According to DFT (PBEsol), Hf3NbCN3 (space group Amm2) has an average DOS within approximately ±0.2 eV of the Fermi level of 0.299 states/eV per atom, a G_H of 177.8 GPa, a Young's modulus (Voigt–Reuss–Hill average) of 441.0 GPa, a transverse acoustic velocity v_T in polycrystalline form of 3.781 km/s and a Debye temperature from elastic constants of 554.8 K. According to r2SCAN meta-GGA, intermetallic Ca4RhAg3 (space group R-3m) has an average DOS within approximately ±0.2 eV of the Fermi level of 0.464 states/eV per atom, a G_H of 21.05 GPa, a Young's modulus (Voigt–Reuss–Hill average) of 55.00 GPa, an elastic constant C11 of 76.17 GPa, an elastic constant C12 of 35.45 GPa and an elastic constant C13 of 30.63 GPa. According to BEEF-vdW, Hf3Ni3Ge2Si (space group P-62m) (lattice fixed to that of Hf3Ti3Ge2Si) has an average DOS within approximately ±0.2 eV of the Fermi level of 0.418 states/eV per atom. According to DFT (PBEsol), intermetallic Nb8Mn (space group I4/mmm) has an average DOS within approximately ±0.2 eV of the Fermi level of 1.147 states/eV per atom. At the optB86b-vdW level, the manganese aluminum boride MnAlB (space group Cmmm) shows an average DOS within approximately ±0.2 eV of the Fermi level of 0.475 states/eV per atom. At the DFT (PBEsol) level, the manganese palladium phosphide MnPdP (space group P-62m) (↑↑ spin arrangement) shows an average DOS within approximately ±0.2 eV of the Fermi level of 0.719 states/eV per atom, a spin polarization near E_F of -18.36 % and a maximum site-projected spin moment of 2.818 μ_B. At the vdW-DF-cx level, the vanadium tin niobium sulfide VSnNbS6 (space group Cm) shows an average DOS within approximately ±0.2 eV of the Fermi level of 0.462 states/eV per atom, a spin polarization near E_F of 39.51 % and a maximum site-projected spin moment of 1.318 μ_B. According to BEEF-vdW, intermetallic Ni2AgAl4 (space group R3m) (lattice fixed to that of Ni2CuAl4) has an average DOS within approximately ±0.2 eV of the Fermi level of 0.418 states/eV per atom. According to HSE06 hybrid DFT, intermetallic ReAu3Cu (space group C2/c) (lattice fixed to that of MnAu3Cu) has an average DOS within approximately ±0.2 eV of the Fermi level of 0.266 states/eV per atom, a spin polarization near E_F of 17.91 % and a maximum site-projected spin moment of 2.200 μ_B. According to MN15-L, ordered Mg1.5Hg0.5Au (space group P4/mmm) (lattice fixed to that of Mg3IrAu2) has an average DOS within approximately ±0.2 eV of the Fermi level of 0.248 states/eV per atom. At the HSE06 hybrid DFT level, Ag5Tl3 (space group C2/m) (on the lattice of Ag5Al3) shows an average DOS within approximately ±0.2 eV of the Fermi level of 0.196 states/eV per atom. At the r2SCAN meta-GGA level, intermetallic W2NiPt (space group Pmmm) shows an average DOS within approximately ±0.2 eV of the Fermi level of 0.679 states/eV per atom, a mean Fermi speed of 3.897 10⁵ m/s, a G_H of 97.74 GPa, a Young's modulus (Voigt–Reuss–Hill average) of 264.3 GPa, a Poisson's ratio from the Hill-averaged bulk and shear moduli of 0.352 and a polycrystalline longitudinal sound velocity of 4.873 km/s. According to mBEEF, intermetallic MoCu3 (space group Pmmm) has an average DOS within approximately ±0.2 eV of the Fermi level of 0.551 states/eV per atom and a mean Fermi speed of 4.142 10⁵ m/s. At the HSE06 hybrid DFT level, intermetallic Ta2IrAl5 (space group C2/m) (+3.6% [010] uniaxial strain, lateral dimensions fixed) shows an average DOS within approximately ±0.2 eV of the Fermi level of 0.424 states/eV per atom, an energy difference ΔE with respect to the unstrained lattice of 17.28 meV atom⁻¹ and a uniaxial stress (tension positive) of 9.153 GPa. According to r2SCAN meta-GGA, intermetallic Mg4Pt2PdIn (space group R-3m) has an average DOS within approximately ±0.2 eV of the Fermi level of 0.263 states/eV per atom, a G_H of 34.57 GPa, a Young's modulus (Voigt–Reuss–Hill average) of 93.05 GPa, an elastic constant C11 of 170.5 GPa, an elastic constant C12 of 79.11 GPa and an elastic constant C13 of 55.68 GPa. At the vdW-DF2 level, PbGe2C (space group P3m1) (lattice fixed to that of SnGe2C) shows an average DOS within approximately ±0.2 eV of the Fermi level of 0.304 states/eV per atom. According to HSE12s, intermetallic AuCd2SnBi (space group P3m1) has an average DOS within approximately ±0.2 eV of the Fermi level of 0.447 states/eV per atom. According to vdW-DF-cx, intermetallic W2IrPtNi2 (space group P4mm) (lattice fixed to that of W2CoPtNi2) (remark: doubtful) has an average DOS within approximately ±0.2 eV of the Fermi level of 0.957 states/eV per atom. At the DFT (PBEsol) level, LaMo2SiGeC (space group P4mm) shows an average DOS within approximately ±0.2 eV of the Fermi level of 0.478 states/eV per atom, a G_H of 106.1 GPa, a Young's modulus (Voigt–Reuss–Hill average) of 264.5 GPa, an elastic constant C11 of 389.6 GPa, an elastic constant C12 of 84.32 GPa and an elastic constant C13 of 87.96 GPa. According to TPSS, intermetallic ZrMo7 (space group P4/mmm) has an average DOS within approximately ±0.2 eV of the Fermi level of 0.524 states/eV per atom. According to DFT (PBEsol), the barium copper phosphide BaCu2P2 (space group I4/mmm) (+1.2% equibiaxial strain in (100)) has an average DOS within approximately ±0.2 eV of the Fermi level of 0.483 states/eV per atom, an energy difference ΔE with respect to the unstrained lattice of 2.366 meV atom⁻¹ and an average in-plane stress (tensile positive) of 1.775 GPa. According to OFR2, the lutetium zinc germanide LuZnGe (space group P63/mmc) (remark: doubtful: it relaxed to a cell whose proportions differ from the given one's by over 8%) has an average DOS within approximately ±0.2 eV of the Fermi level of 0.443 states/eV per atom. According to TM, Cr2GaC MAX phase ([0001] axis strained uniaxially by +3%) has an average DOS within approximately ±0.2 eV of the Fermi level of 0.774 states/eV per atom, an energy difference ΔE with respect to the unstrained lattice of 8.392 meV atom⁻¹ and a uniaxial stress (tension positive) of 8.633 GPa. According to v2-sregTM, Mg2Hf2Sc (space group I4/mmm) (remark: doubtful) has an average DOS within approximately ±0.2 eV of the Fermi level of 0.920 states/eV per atom. At the SOGGA level, intermetallic V3Al (space group P4/mmm) shows an average DOS within approximately ±0.2 eV of the Fermi level of 0.881 states/eV per atom, a mean Fermi speed of 2.220 10⁵ m/s and a relative energy vs. the P63/mmc polymorph of -69.42 meV atom⁻¹. At the r2SCAN+rVV10 level, Pd6SbTe2 (space group I4mm) shows an average DOS within approximately ±0.2 eV of the Fermi level of 0.507 states/eV per atom. According to HSE06 hybrid DFT, Nb2MnFeIr2Al2 (space group P-4m2) has an average DOS within approximately ±0.2 eV of the Fermi level of 0.124 states/eV per atom, a spin polarization near E_F of 84.25 % and a maximum site-projected spin moment of 1.905 μ_B. At the r2SCAN meta-GGA level, intermetallic Zr3Au (space group P4/mmm) shows an average DOS within approximately ±0.2 eV of the Fermi level of 0.732 states/eV per atom and a mean Fermi speed of 2.943 10⁵ m/s. According to r2SCAN+SOC, Ti2SiCrC4 (space group P3m1) has an average DOS within approximately ±0.2 eV of the Fermi level of 0.100 states/eV per atom, a maximum site-projected spin moment of 2.101 μ_B and a largest orbital moment magnitude on any atom of 0.014 μ_B. According to r2SCAN meta-GGA, intermetallic Ag2Al (space group Cmmm) has an average DOS within approximately ±0.2 eV of the Fermi level of 0.245 states/eV per atom. According to r2SCAN+D3(BJ)-ATM, the calcium thallium oxide Ca6Tl2O (space group Fm-3m) has an average DOS within approximately ±0.2 eV of the Fermi level of 1.000 states/eV per atom. At the BEEF-vdW level, Ba5AuZn4 (space group P4/mmm) (+0.75% uniaxial strain along [100]) shows an average DOS within approximately ±0.2 eV of the Fermi level of 0.924 states/eV per atom.